When a (001) slab of orthorhombic MgGaVO4 (magnesium gallium vanadium oxide) in #74 (Ga termination above V2O4, from the bulk band edges) is calculated with HSE, the electron affinity is 2.61 eV.
When Hf on Ti's site in HfTi3O8 in P-1 (site 2i at 0.22 0.28 0.72) is calculated with DD-RSH-CAM (remark: further charges may be stable), the ε(2+/0) − Ev is 0.79 eV and the Ec − ε(2+/0) is 4.08 eV.
We ran r²SCAN with HSE06 band edges on a Zn vacancy defect in chalcopyrite zinc silicon arsenide (remark: further charges may be stable) and found that its ε(-/2-) − Ev is 0.32 eV and its Ec − ε(-/2-) is 1.45 eV.
We ran r²SCAN with HSE06 band edges on Cl at the O position in monoclinic Nb2P4O15 in #4 (site 2a at 0.16 0.21 0.32) (remark: further charges may be stable) and found that its ε(+/0) − Ev is 3.88 eV and its Ec − ε(+/0) is 1.46 eV.
When Ge at the Ga position complexed with S at the O position in β-gallium oxide is calculated with HSE, the spin magnetic moment in the +3 charge state is 0 μB and the spin magnetic moment in the +1 charge state is 0 μB.
We ran DD-RSH-CAM on O on the Si site in orthorhombic inverse perovskite Sr3SiO (remark: further charges may be stable) and found that its ε(+/0) − Ev is 0.30 eV and its Ec − ε(+/0) is 0.35 eV.
We ran r²SCAN on a (0001) slab of trigonal Ti3NbAl2C2 (titanium niobium aluminum carbide) in #156 (Al termination above Ti, C, Ti, Al and Nb) and found that its work function Φ is 4.25 eV.
When Ho on Mg's site in Mg3TeO6 in R3 (site 3a at 0 0 0.49, in the growth that favours it most) is calculated with r²SCAN with HSE06 band edges (remark: further charges may be stable), the E_form at the VBM (q = +1) is -2.11 eV and the E_form at the VBM (q = -1) is 7.07 eV.